Calculated properties

Ti(CH3)Cl3 adsorbed on Al-terminated γ-TiAl(110) precovered with 8.8 H per nm², 1.37 nm² cell / RPBE//rev-vdW-DF2 (remark: the same calculation in rev-vdW-DF2 missed its lab check on clean surfaces) / adsorption energy (negative if bound) -1.36 eV / change in adsorption energy from the clean surface (positive if weaker) -0.23 eV
the gas-phase ligand exchange MoHCp(CO)3 + AlCl3 → MoCpCl(CO)3 + AlHCl2 / ωB97M-V//ωB97X-D3(BJ) (remark: not checked against measurements; the saddle lies below the separated products) / activation enthalpy at 298 K (from separated reactants, singlet path) 64.9 kJ/mol
restructured, hydroxylated tetragonal-phase SrTiO3(001) slab, SrO-terminated, with OH bridging pairs of Sr and lattice OH, with 6.6 HCl per square nanometre adsorbed, 1.21 nm² cell / r2SCAN+rVV10 (remark: a rebuilt layer, which a real surface needn't reach) / mean Bader charge before the modification (lifted surface O bonded to 1 H of the added atoms) -1.36 e / mean Bader charge after the modification (lifted surface O bonded to 1 H of the added atoms) -1.25 e / mean length of the intact back bonds to Sr before the modification (lifted surface O bonded to 1 H of the added atoms) 2.532 Å / mean length of the intact back bonds to Sr after the modification (lifted surface O bonded to 1 H of the added atoms) 2.516 Å
reaction Ru(cod)(CO)3* → Ru(CO)3* + cod* on Ru(0001) precovered with 10.1 H per nm², 1.59 nm² cell, cod: 1,5-cyclooctadiene / harmonic transition-state theory on r2SCAN+rVV10//rev-vdW-DF2 (remark: the same calculation in rev-vdW-DF2 missed its lab check on clean surfaces' barriers; the search may have missed a lower arrangement of the layer; only an estimate, as no saddle converged; may be too fast, as any rise to the separated fragments isn't counted) / log10 of the reaction probability per collision from the gas (300 °C, if the layer doesn't block it) 0.0
hydroxylated (10-10) facet of hexagonal wurtzite ZnO holding 3.0 H2O molecules per nm² alongside 3.0 terminal and 3.0 bridging OH groups per nm², band of the Zn-O stretch of OH2 bonded to Zn (mixed with the antisymmetric Zn-O stretch of OH bonded to three Zn; 4 modes per cell), 1.3 nm² cell / rev-vdW-DF2 / mean length of the stretching bonds 2.036 Å
GaN, iron-on-gallium substitution neighboring a boron-on-gallium substitution, charge 0, spin 5/2, about C1 symmetry, nucleus: Ga with 4 N at 1.95 to 1.96 Å, 3.21 Å from the atom with the most spin / DFT-HSE06 (remark: the isotropic part lacks core polarization) / isotropic ⁶⁹Ga hyperfine coupling a 6.06 MHz / axial ⁶⁹Ga hyperfine coupling b (A∥ = a + 2b) 0.96 MHz
hafnon (HfSiO4), silicon antisite on the hafnium site neighboring a lanthanum-on-hafnium substitution, charge -2, spin 1/2, about C1 symmetry, nucleus: Hf with 8 O at 2.00 to 2.36 Å, 3.94 Å from the atom with the most spin / DFT-HSE06 (remark: the isotropic part lacks core polarization) / principal ¹⁷⁷Hf hyperfine value (smallest in size) -1.39 MHz / principal ¹⁷⁷Hf hyperfine value (middle in size) -1.51 MHz / principal ¹⁷⁷Hf hyperfine value (largest in size) -1.68 MHz
aqueous cleavage of the Si-Si bond of SiF3-SiH2CH3 (a cluster model of carbon-doped silicon) by water, 3 further explicit waters, in pure water, an alternative to the lowest path found, associative path / LC-ωPBE-D3(BJ)/SMD//B3LYP-D4 (remark: this method missed its lab check; a structure keeps a stray imaginary mode) / Gibbs energy barrier at 25 °C (largest rise from the reactants or any minimum reached first) 133.4 kJ/mol